Calculated properties

compound; symmetry; case; functional; density of states within about 0.4 eV of the Fermi level [states/eV per atom]
SrCuBi; R3m; copper-site silver (AgCu) (7-fold site), 1 of 8 replaced; mBEEF; 0.172
TiNbMo; P3m1; molybdenum-site tantalum (TaMo), 1 of 9 replaced; GGA-PBEsol; 1.173
Ag5Al3; P-4m2; aluminum-site gallium (GaAl) (next to 8 Ag and 4 Al), 1 of 12 replaced; WC; 0.281
Hf2GaN; R-3m; hafnium-site tantalum (TaHf), 1 of 14 replaced; HISS; 0.287